Task: estimate the PBE with spin-orbit coupling result for KTl2AuO2 (Pnnm).
Answer: E_inv (PBE, < 0 if inverted) 0.46 eV